compound  space group  system  functional  remark  result
Si  P63/mmc  Hf on Si's site at the I3 (T2) stacking fault on (0001), charge 0, relative to its site in the bulk  r2SCAN (VASP)  not checked against measurements; a lower structure may be missing  site energy at 1.2 Å from the fault center (hexagonal stacking) 0.322 eV; segregation energy in a cubic-stacked layer 2.0 Å from the fault centre -0.030 eV; segregation energy in a cubic-stacked layer 4.3 Å from the fault centre -0.024 eV; site energy at 5.1 Å from the fault center (hexagonal stacking) 0.317 eV; site energy at 13.8 Å from the fault center (hexagonal stacking) 0.001 eV
metallic silver (Ag)  Fm-3m  Ga replacing Ag at the coherent twin interface with (111) twin plane, bulk site taken as the zero of energy  PBEsol on rescaled r2SCAN geometries (VASP)  not checked against measurements  site energy at 0.0 Å from the fault center (hexagonal stacking) -0.026 eV; segregation energy in a cubic-stacked layer 2.4 Å from the fault centre -0.008 eV